Computed values

Calculations on HfSiTe (No. 129) with r2SCAN+D4 yield a density ρ of 8.24 g/cm³, a ΔE vs. competing phases of -18 meV per atom and a DOS at the Fermi level of 0.21 per eV per atom. Measurements on it find a density of 8.47 g/cm³ (calculated from lattice parameters).